Simulation summary

We ran rev-vdW-DF2//r²SCAN+rVV10 on the reaction O-H* + Sn(OMe)4 → O-Sn(OMe)3* + MeOH (first ligand exchange) on α-cristobalite SiO2(101) at a hydroxyl coverage of 4.9 nm⁻² (one OH per silanol Si) (1.63 nm² cell) (remark: not checked against measurements) and found that its binding energy of the reactant to the surface (negative if bound) is -1.46 eV, its ΔE from infinitely separated reactants to infinitely separated products is -0.85 eV, its ΔE from infinitely separated reactants to infinitely separated products for the best of the sites tested is -1.02 eV, its ΔE_rxn from separated reactants to products still adsorbed on the surface is -1.54 eV and its energy cost of releasing the product molecule from the surface into the gas phase is 0.69 eV.
When the etch step SOCl2(g) → Cl (on 1 Si) + SOCl (on 1 Si) (SOCl2 breaking its S-Cl bond) on bare Si(111)-(2×2) with adatoms and rest atoms (1.54 nm² cell) is calculated with r²SCAN+rVV10 (remark: not checked against measurements), the adsorption energy E_ads prior to reaction, with negative values for exothermic adsorption is -0.59 eV, the reaction energy from the separated reactants to the product is -2.98 eV and the energy of reaction ΔEr for the same dissociation to the most energetically favorable product found (referenced to separated reactants, bonding not necessarily as written) is -3.17 eV.